Calculated properties

TlAgBi2Se4 in R-3m / r2SCAN+rVV10 / bulk modulus: 52 GPa